Computed values

Sn3GaIr2Ca2 (Cm, no. 8), Sn-119 Moessbauer spectrometry by r2SCAN -> average Mössbauer isomer shift (IS) referenced to CaSnO3 or SnO2 1.76 mm/s
NpAuN (P4/nmm, no. 129) by r2SCAN -> average QTAIM atomic volume of Au 25.1 Å^3, average QTAIM atomic volume of Np 17.7 Å^3, average QTAIM atomic volume of N 11.7 Å^3
Bi7La2O14 (P1, no. 1) by r²SCAN+rVV10 -> average QTAIM atomic volume of La 18.7 Å^3, average QTAIM atomic volume of Bi 21.7 Å^3, average QTAIM atomic volume of O 14.8 Å^3
GaTi4C3 MAX phase by r2SCAN (remark: metallic, and in good metals electrons carry most of the heat) -> electronic thermal conductivity LσT at 300 K (Wiedemann–Franz) 38 W m-1 K-1, K/G 1.26, longitudinal sound velocity 8.62 km/s, transverse speed of sound 5.36 km/s, average sound speed v_avg 5.90 km/s, Debye characteristic temperature 770 K, κ_min 2.1 W m-1 K-1
Sn2ZnEr (P4/nmm, no. 129) by r2SCAN -> atomic volume 22.7 A^3/atom
La5ZnGa2 (I4/mcm) by r2SCAN -> local magnetic moment on Zn -0.07 μB
AlGaCdS4 (I-4, no. 82) by r2SCAN -> S quadrupolar coupling magnitude 13.6 MHz, highest ν_NQR(S) 7.44 MHz
trirutile Fe2LiF6 (P4_2nm, no. 102) by r²SCAN+U -> average Li Bader charge 0.92 e, average Fe Bader charge 1.88 e, average F Bader charge -0.78 e
melilite-type V2CoK2O7 by r²SCAN+U -> shear modulus μ 18.8 GPa, tensile modulus 49.1 GPa, lateral contraction ratio ν 0.30, ρ_calc 2.92 g/cm3, B 39.7 GPa, universal elastic anisotropy (AU) 0.37
CrVF5 (C2/c) by r²SCAN+U -> K/G 3.27, longitudinal sound velocity 5.75 km/s, transverse speed of sound 2.68 km/s, average sound speed v_avg 3.02 km/s, Debye characteristic temperature 381 K, κ_min 1.1 W m-1 K-1
C11H14AuCl4NOS (P-1, no. 2) by r²SCAN+rVV10 -> average QTAIM atomic volume of N 13.0 Å^3, average QTAIM atomic volume of H 6.1 Å^3, average QTAIM atomic volume of Au 19.0 Å^3, average QTAIM atomic volume of C 9.8 Å^3, average QTAIM atomic volume of O 11.8 Å^3, average QTAIM atomic volume of S 24.5 Å^3
ThIr3B2 (P6/mmm) by r2SCAN -> ε2 at 3 eV excluding the intraband (Drude) term 17, ε2 at 5 eV excluding the intraband (Drude) term 9.9